Computed values

rev-vdW-DF2 predicts that the reaction Ti(CH3)2Cp2* → Ti(CH2)(CH3)Cp2* + H* on Si-terminated C54-TiSi2(111) precovered with 8.8 Si per nm² (1.82 nm² cell) (remark: this method missed its lab check on clean surfaces' barriers; a pose with a barely broken bond is lower; an adsorbed state may be short-lived; the search may have missed a lower arrangement of the layer; only an estimate, as no saddle converged) has an activation energy from the adsorbed reactant of 0.60 eV.